Calculated properties

With SevenNet-0+D3(BJ) (machine-learned potential), we obtain for CdAsO2Cl [P21/m] (remark: without LO-TO splitting) an ω_max(Γ) of 637 cm-1.
Calculations on NbMo2Pt [P4/mmm] with PBEsol (remark: without LO-TO splitting) yield an ω_max(Γ) of 254 cm-1.
With PET-OMat-S (machine-learned potential), we obtain for ZnLa2O2 [I4/mmm] (remark: without LO-TO splitting) an ω_max(Γ) of 380 cm-1.
Calculations on CuSiAsS [R3m] with PBEsol (remark: without LO-TO splitting) yield an ω_max(Γ) of 548 cm-1.
Calculations on GaAl3AsSb3 [P3m1] with r2SCAN (remark: without LO-TO splitting) yield an ω_max(Γ) of 356 cm-1.
With HSE06, we obtain for HfNi3Zn4 [I4/mmm] (remark: without LO-TO splitting) an ω_max(Γ) of 269 cm-1.
With PET-MAD-S 1.6 (machine-learned potential), we obtain for WNbVC3 [I4mm] (+1.5% uniaxial strain along [100]) (remark: without LO-TO splitting) an ω_max(Γ) of 724 cm-1.
With PET-OMAD-S (machine-learned potential), we obtain for MgCaSb [I4/mmm] (remark: without LO-TO splitting) an ω_max(Γ) of 246 cm-1.